First-principles data

- VSn2Se6 (space group P-3m1): PBE+D3(BJ) net magnetic moment 0.13 μB per atom
- IrPd3Si4 (space group Pm), -1.5% axial strain in the [001] direction: DFT-PBE density of states within about 0.2 eV of the Fermi level 0.236 states/eV per atom, energy relative to the unstrained cell 1.659 meV/atom, uniaxial stress, positive in tension -2.390 GPa